Calculated properties

formula & space group & theory & remark & result \\
\hline
Mg2Sn3GeO6 & Cm & DFT-r2SCAN & - & median energy of the optical transitions 5.426 eV \\
Mg₄Cd₃Hg₃S₂Se₈ & Pm & DFT-HSE06 & - & median energy of the optical transitions 6.030 eV \\
HfZrSi₂O₈ & I4̄m2 & HSEsol & - & median energy of the optical transitions 11.86 eV \\
LaAgSeSO₈ & P3m1 & DFT-PBEsol & - & median energy of the optical transitions 8.910 eV \\
Sr3PbBa2B2N6 & I4mm & DFT-HSE06 & - & median energy of the optical transitions 5.945 eV \\
monoclinic Ba₂BiSbO₆ & - & DFT-PBEsol & - & median energy of the optical transitions 6.662 eV; energy of mixing from BaBiO3 and BaSbO3 in the P-1 structure -117.5 meV/atom \\
Ag₄Hg₂SiGeS₈ & Pm & r2SCAN+rVV10 & - & median energy of the optical transitions 5.314 eV \\
Li₄Hf₃TiRh₄Pb₄ & P4̄3m & EV93 & - & median energy of the optical transitions 2.848 eV \\
Ag2CdGeS4 & Pmn21 & DFT-r2SCAN & - & median energy of the optical transitions 5.729 eV \\
RbMgBO₃ & P2₁3 & DFT-PBEsol & - & median energy of the optical transitions 11.98 eV \\
SrZrO₃ (strontium zirconium oxide) & Pmc2₁ & DD-r2SCANH & - & median energy of the optical transitions 10.96 eV \\
LaBiO2I2 & P4mm & r2SCAN+D3(BJ) & - & median energy of the optical transitions 5.735 eV \\
Cs₃TlK₄S₄ (cesium thallium potassium sulfide) & Pm & MN12-SX & - & median energy of the optical transitions 5.847 eV \\
Cd₂Nb₂O₇ (cadmium niobium oxide) & C2/m & SOGGA11-X & - & median energy of the optical transitions 11.40 eV \\
Zn₈SeTe₇ & Pmm2 & DFT-HSE06 & - & median energy of the optical transitions 5.435 eV \\
YGa₃Al₂N₆ (yttrium gallium aluminum nitride) & P2 & DFT-PBEsol & doubtful: it relaxed to a cell whose proportions differ from the given one's by over 8% & median energy of the optical transitions 6.619 eV \\
AgCu2PS4 & Pmn21 & HSEsol & - & median energy of the optical transitions 6.265 eV \\
Ga₂Al₃InN₆ (gallium aluminum indium nitride) & P1 & DFT-HSE06 & - & median energy of the optical transitions 9.071 eV \\
SrPbBaBN₃ & I4/mmm & DFT-r2SCAN & - & median energy of the optical transitions 3.990 eV \\
Sn2Ge3STe4 & Cm & DFT-r2SCAN & - & median energy of the optical transitions 1.639 eV \\
BaSnS₃ (barium tin sulfide) & Pnma & mBEEF & - & median energy of the optical transitions 6.037 eV \\
Al4TeSeS2 & Cm & PBE0 & - & median energy of the optical transitions 6.756 eV \\
SiC & P3m1 & LAK & - & median energy of the optical transitions 8.452 eV \\
Pb₂HfZrO₆ (lead hafnium zirconium oxide) & R3̄ & DFT-HSE06 & - & median energy of the optical transitions 7.839 eV \\